Simulation summary

## InGaZnO4 (amorphous), In atom (bonded to 6 O; 3.39 Å from the defect) at interstitial H (charge -1; as a hydroxyl; nearest metals Zn at 2.3 Å, Zn at 2.5 Å, Zn at 2.6 Å, In at 2.7 Å and Ga at 3.3 Å)
LAK on r²SCAN geometries results
remark: such values missed their lab check, which had only other elements; a learned potential made the glass; it may ionize in a larger cell; metals trap two of the electrons, and in HSE06 such forms are almost never as stable as charge +1
¹¹⁵In NMR quadrupolar coupling parameter C_Q: -104 MHz

## amorphous InGaZnO_x (In/Ga/Zn molar ratio 4/2/3), In atom (bonded to 6 O; 3.50 Å from the defect) at an O vacancy (charge 0; the missing O was bonded to 2 In and 1 Ga; nearest metals Ga at 1.6 Å, In at 1.8 Å, In at 1.9 Å, In at 3.1 Å and Ga at 3.3 Å)
LAK on r²SCAN geometries results
remark: such values missed their lab check, which had only other elements; a learned potential made the glass
¹¹⁵In NMR quadrupolar coupling parameter C_Q: 106 MHz